Task: estimate the SevenNet-l3i5 (machine-learned potential) result for ordered Sn0.5Si0.5O2 [P2].
Answer: cell volume per atom 15.9 A^3/atom

Q: What does r²SCAN give for Mg2CdZn2O5 [Imm2]?
A: The cell parameter a is 3.283 Å, the b-axis length is 3.286 Å, the c lattice constant is 23.39 Å, the theoretical density is 4.894 g/cm3 and the average nearest-neighbour interatomic distance is 1.995 Å.

Q: What does LDA give for SnZrGe2Se8 [Pmm2]?
A: The mean density of states in a window of roughly ±0.4 eV centred on EF is 0.468 states/eV per atom.

Task: estimate the MACE-MPA-0 (machine-learned potential) result for Li2Mg4CoAu [R-3m].
Answer: incompressibility 48 GPa

Task: estimate the GGA-PBEsol result for Sn5Pb7Si4 [P3m1].
Answer: mean density of states in a window of roughly ±0.4 eV centred on EF 0.312 states/eV per atom

Task: estimate the LDA result for Fe3CoPtNi [P3m1] (-1.5% biaxial strain in the (0001) plane).
Answer: cell parameter a 3.902 Å, c lattice constant 5.010 Å, theoretical density 12.07 g/cm3, average nearest-neighbour interatomic distance 2.345 Å, d_min(Pt–first shell) 2.500 Å and maximum distance from Pt to its first-shell neighbors 2.719 Å

Q: What does CHGNet 0.3.0 (machine-learned potential) give for NbAs [I41md] (-1.2% biaxial strain parallel to (001))?
A: The total energy per atom referenced to zero strain is 2.661 meV atom⁻¹ and the mean in-plane normal stress in the tension-positive convention is -1.896 GPa.

Task: estimate the MACE-MPA-0+D3(BJ) (machine-learned potential) result for rhombohedral Al4C3 [R-3m] (+4.5% biaxial strain parallel to (11-20)).
Answer: total energy per atom referenced to zero strain 42.92 meV atom⁻¹ and mean in-plane normal stress in the tension-positive convention 12.80 GPa